Calculated properties

HSE run on Ba2SnS3F2 [Pnma] finished: theoretical least direct gap = 3.46 eV, theoretical band gap with spin-orbit coupling = 3.42 eV, theoretical least direct gap with spin-orbit coupling = 3.42 eV; vs experiment: Ba2SnS3F2 (orthorhombic): band gap = 3.21 eV (powder)